Calculated properties

BeCd3S4 (space group P-43m, No. 215)
functional: LDA
volume: 20.9 Å³ per atom

VWFe4 (space group F-43m, No. 216)
functional: optB88-vdW
remark: doubtful
net moment: 0.77 μB per atom

FeCo5Li2 (space group I4/mmm, No. 139)
functional: MACE-MPA-0 (machine-learned potential)
bulk modulus: 92 GPa

Cd3Zn4S3Se4 (space group R3m)
functional: PBEsol
volume: 18.9 Å³ per atom

Al8N2P4SbAs (space group Amm2, No. 38), -2.25% uniaxial strain along [001]
functional: SCAN
density of states within about 0.4 eV of the Fermi level: 0.040 states/eV per atom

Ga3BP4 (space group I-42m, No. 121), at 6 GPa
functional: GLLB-SC
mean electron mass: 0.31 electron masses

Ru4Co2PtNi (space group Amm2, No. 38)
functional: N12
net moment: 0.39 μB per atom

Mg3NbAu4 (space group P4/mmm, No. 123)
functional: PBEsol
volume: 17.1 Å³ per atom

MnHgI2 (space group C2/m, No. 12)
functional: HSE06
net moment: 0.00 μB per atom

AsF3 (space group Ama2)
functional: LDA
computed smallest direct gap: 5.053 eV

Mn6NiBi2 (space group P-62m), -2% biaxial strain in the (10-10) plane
functional: PBEsol
net moment: 0.03 μB per atom

Ru2CoPt4Cu (space group P4/mmm, No. 123)
functional: r2SCAN
remark: doubtful; without LO-TO splitting
top optical phonon: 228 cm⁻¹